Calculated properties

Compound; Case; Method; Remark; Result
rutile TiO2 with 1 Ga for Ti and 1 Ta for Ti in 8 formula units; lowest arrangement found, stress-free, space group Cm; r2SCAN+rVV10; not checked against measurements; "fractional contribution of oxygen to the valence band edge 0.98; Ti-projected weight of the conduction band edge 0.87; O-projected weight of the conduction band edge 0.07; Ta-projected weight of the conduction band edge 0.05"
Sr4Zr3O10 in the Ruddlesden-Popper structure; space group P21/c, zero stress; r2SCAN+rVV10; "not checked against measurements; the Ruddlesden-Popper cell can't hold tilts that may lower it"; "fractional contribution of oxygen to the valence band edge 0.95; Zr-projected weight of the conduction band edge 0.85; Sr-projected weight of the conduction band edge 0.09; O-projected weight of the conduction band edge 0.05"